Pd3InSi4 (space group P6/mmm) by DFT-r2SCAN -> ρ 5.60 g/cm3, energy relative to competing phases 314 meV atom⁻¹, cohesive energy (E_coh) 4.28 eV per atom, density of states at the Fermi level 0.24 per eV per atom
Sn2LaBaN3 (space group No. 166) by DFT-r2SCAN -> ρ 6.34 g/cm3, energy relative to competing phases 293 meV atom⁻¹, cohesive energy (E_coh) 4.29 eV per atom, density of states at the Fermi level 0.16 per eV per atom
InCoTeO5 (space group No. 11) by r2SCAN+U+rVV10 -> ρ 6.25 g/cm3, energy relative to competing phases 240 meV atom⁻¹
beta-CrPO4 (space group Cmcm) by r2SCAN+U -> ρ 3.93 g/cm3, energy relative to competing phases -36 meV atom⁻¹
Ba4Lu2O4(O2)3 (space group P2/c) by DFT-r2SCAN -> ρ 6.73 g/cm3, energy relative to competing phases 113 meV atom⁻¹, cohesive energy (E_coh) 5.45 eV per atom
Zr6Si (space group Fmmm) by DFT-r2SCAN -> ρ 6.25 g/cm3, energy relative to competing phases 32 meV atom⁻¹, density of states at the Fermi level 0.58 per eV per atom
SnMo3SiN5 (space group P-3) by r2SCAN+rVV10 -> ρ 6.46 g/cm3, energy relative to competing phases 47 meV atom⁻¹
Sr3As4O12Br2 (space group No. 148) by r2SCAN+rVV10 -> ρ 4.70 g/cm3, cohesive energy (E_coh) 4.67 eV per atom